YBiOS2 [Ima2]; SevenNet-0 (machine-learned potential); volume: 20.9 Å³ per atom
trigonal PbCdSnSe3 [P3m1]; hybrid DFT (HSE06); calculated lowest direct bandgap: 0.678 eV; directionally averaged hole effective mass (harmonic mean): 0.377 mₑ; Hill-averaged shear modulus GH: 20.63 GPa; Hill Young's modulus EH: 55.13 GPa; C11: 84.56 GPa; C12: 44.43 GPa